crystal & symmetry & system & method & volume [A^3/atom] \\
\hline
Sr$_{16}$ZrSi$_7$O$_{32}$ & P1 & non-spin-polarized & r2SCAN0 & 14.2 \\